First-principles data

BEEF-vdW on rescaled rev-vdW-DF2 geometries predicts that substitutional Sn at the Ru site 0.2 Å below the Ru/Si-terminated (110) surface of CsCl-type RuSi (Sn moves off-site on relaxation) (remark: the same calculation in rev-vdW-DF2 missed its lab check on pure metals) has an energy change on replacing one ruthenium atom with tin (source: solid α-tin, sink: solid ruthenium) of 1.37 eV and a segregation energy E_seg with respect to the same type of site at a depth of 4.2 Å (negative if this site is favoured) of -3.57 eV.